Task: estimate the r2SCAN meta-GGA result for RbLi(NO3)2 [P1].
Answer: volumetric mass density 2.44 g/cc and energy relative to competing phases 42 meV/atom

Q: What does r²SCAN+rVV10 give for LiSrAgTe$_2$ [#10]?
A: The volumetric mass density is 5.31 g/cc, the energy relative to competing phases is 9 meV/atom and the atomisation energy per atom is 3.53 eV/atom.

Q: What does r²SCAN+rVV10 give for CdI2-type iron(II) bromide [#164]?
A: The volumetric mass density is 4.79 g/cc, the energy relative to competing phases is -63 meV/atom and the atomisation energy per atom is 3.33 eV/atom.
In the lab, it shows a density of 4.64 g/cm³ (298 K) and a cohesive energy of 3.09 eV per atom (heats of formation).

Q: What does r2SCAN meta-GGA give for BaFe$_2$GeP [#107]?
A: The volumetric mass density is 5.73 g/cc, the energy relative to competing phases is 103 meV/atom, the atomisation energy per atom is 4.22 eV/atom and the electronic density of states at the Fermi level N(E$_F$) is 0.50 per eV per atom.

Task: estimate the r2SCAN meta-GGA result for SmIrBi [#189].
Answer: volumetric mass density 13.22 g/cc, energy relative to competing phases 116 meV/atom and electronic density of states at the Fermi level N(E$_F$) 0.56 per eV per atom

Q: What does r2SCAN meta-GGA give for YCuTeSe [P3m1]?
A: The volumetric mass density is 5.76 g/cc, the energy relative to competing phases is 40 meV/atom and the atomisation energy per atom is 4.46 eV/atom.

Q: What does r²SCAN+U give for Li$_2$MnSiO$_4$ (lithium manganese silicate) [#4]?
A: The volumetric mass density is 3.13 g/cc and the energy relative to competing phases is 23 meV/atom.

Q: What does r2SCAN meta-GGA give for monoclinic scandium oxyfluoride?
A: The volumetric mass density is 3.87 g/cc, the energy relative to competing phases is -42 meV/atom and the atomisation energy per atom is 6.66 eV/atom.

Task: estimate the DFT (PBE) result for H$_3$B$_7$O$_9$ [#5].
Answer: volumetric mass density 0.71 g/cc, energy relative to competing phases 30 meV/atom and atomisation energy per atom 6.00 eV/atom

Task: estimate the r²SCAN+rVV10 result for K$_3$CrTe$_2$ [#72].
Answer: volumetric mass density 3.32 g/cc and atomisation energy per atom 2.76 eV/atom

Q: What does r²SCAN+U+rVV10 give for Sr$_3$FeO$_5$ [#71]?
A: The volumetric mass density is 5.21 g/cc, the energy relative to competing phases is 89 meV/atom and the electronic density of states at the Fermi level N(E$_F$) is 0.29 per eV per atom.

Task: estimate the DFT (PBE) result for LuTa$_2$O$_5$N [#5].
Answer: volumetric mass density 9.56 g/cc, energy relative to competing phases 120 meV/atom and atomisation energy per atom 7.25 eV/atom

Q: What does r2SCAN meta-GGA give for W$_2$Mn$_4$BeB$_2$ [#140]?
A: The volumetric mass density is 10.32 g/cc, the atomisation energy per atom is 5.20 eV/atom and the electronic density of states at the Fermi level N(E$_F$) is 0.30 per eV per atom.

Task: estimate the r2SCAN meta-GGA result for Sm3Tl5 [Cmcm].
Answer: volumetric mass density 11.06 g/cc, energy relative to competing phases -28 meV/atom and electronic density of states at the Fermi level N(E$_F$) 0.46 per eV per atom

Task: estimate the r²SCAN+rVV10 result for NaBe$_2$F$_5$ [#5].
Answer: volumetric mass density 2.38 g/cc, energy relative to competing phases 39 meV/atom and atomisation energy per atom 5.04 eV/atom

Task: estimate the r2SCAN meta-GGA result for Mn$_4$NiSiP$_4$ [#121].
Answer: volumetric mass density 4.42 g/cc, energy relative to competing phases 202 meV/atom and atomisation energy per atom 3.92 eV/atom